DFT results

1. cubic scandium phosphide (ScP) (space group Fm3̄m, cubic), cell parameters taken from GaP: WC average DOS within approximately ±0.2 eV of the Fermi level 0.132 states/eV per atom
2. monoclinic Pd₇Sn₃ (space group C2/m, monoclinic), +3% (001) biaxial strain, out-of-plane dimension fixed: DFT-PBEsol average DOS within approximately ±0.2 eV of the Fermi level 0.431 states/eV per atom, E_strained − E_unstrained 30.08 meV atom⁻¹, mean in-plane normal stress in the tension-positive convention 9.056 GPa
3. monoclinic Ir₇Ni₃ (space group C2/m, monoclinic): DFT-PBEsol average DOS within approximately ±0.2 eV of the Fermi level 1.596 states/eV per atom, electron spin polarization in an energy window around E_F 1.47 %, highest spin moment of any atom 0.204 μB
4. Ta3Mo5 (space group R32): DFT-PBEsol average DOS within approximately ±0.2 eV of the Fermi level 0.808 states/eV per atom
5. TaNb4Ru5 (space group P2/m), at 2.5 GPa: DFT (r2SCAN) average DOS within approximately ±0.2 eV of the Fermi level 0.621 states/eV per atom
6. tetragonal lithium thioantimonate (Li₃SbS₄) (space group I4/mmm, tetragonal), at 1.5 GPa: DFT (LDA) (remark: doubtful: the average over energy may be far from the value at the Fermi level itself, and can even change the other way) average DOS within approximately ±0.2 eV of the Fermi level 0.545 states/eV per atom
7. TaNb3AsP3 (space group Cm), -3% biaxial strain in the (001) plane: TPSS average DOS within approximately ±0.2 eV of the Fermi level 0.135 states/eV per atom
8. orthorhombic MnCr₂Co₅ (space group Cmmm, orthorhombic): WC average DOS within approximately ±0.2 eV of the Fermi level 1.129 states/eV per atom
9. tetragonal Co₃Mo₂Al (space group P4/mmm, tetragonal), cell parameters taken from Ti₃Mo₂Al: DFT (r2SCAN) average DOS within approximately ±0.2 eV of the Fermi level 0.517 states/eV per atom, electron spin polarization in an energy window around E_F 44.01 %, VRH shear modulus G 50.27 GPa, Hill-averaged Young's modulus 117.2 GPa, c11 96.47 GPa, c12 34.40 GPa
10. Sc2CS (space group R-3m): DFT-PBEsol average DOS within approximately ±0.2 eV of the Fermi level 0.078 states/eV per atom
11. trigonal Ge₂Si₅C (space group P3m1, trigonal), at 3 GPa: GFN1-xTB (tight binding) average DOS within approximately ±0.2 eV of the Fermi level 0.079 states/eV per atom
12. rhombohedral Ba₂IrAu (space group R3m, rhombohedral), under biaxial strain of -2.4% in the (0001) plane: DFT-PBEsol (remark: doubtful: the average over energy may be far from the value at the Fermi level itself, and can even change the other way) average DOS within approximately ±0.2 eV of the Fermi level 0.687 states/eV per atom